{"compound": "wurtzite GaN", "space_group": "P63mc", "system": "N on Ga's site, charge +3, spin 1/2, about Cs symmetry, nucleus: N with 3 N at 1.30 to 1.39 Å, part of the defect, 2.92 Å from the atom with the most spin", "method": "r2SCAN on HSE06 geometries", "¹⁴N NQCC [MHz]": -0.96, "spin-up minus spin-down electron count in the atom's Voronoi cell [electrons]": 0.012}
{"compound": "β-Si3N4", "system": "P–H complex (P(Si)–H(i)), charge -1, spin 1/2, about C1 symmetry, nucleus: N with 2 Si at 1.65 to 1.66 Å, 2.51 Å from the atom with the most spin", "method": "r2SCAN on HSE06 geometries", "remark": "this charge is never the stable one", "¹⁴N NQCC [MHz]": -1.21, "spin-up minus spin-down electron count in the atom's Voronoi cell [electrons]": 0.099}